First-principles data

| formula | symmetry | method | remark | E_f [eV atom⁻¹] |
|---|---|---|---|---|
| Al₅Nb | R3̄c | DFT-LDA | - | -0.25 |
| GaH₃ | Immm | rev-vdW-DF2 | - | 0.33 |
| ordered WS₁.₅Se₀.₅ | P3m1 | DFT-LDA | doubtful: it includes the strain energy of another functional's geometry | -1.01 |
| O₇Pb₂SrZr | C2 | MS2 | doubtful: it includes the strain energy of another functional's geometry | -2.02 |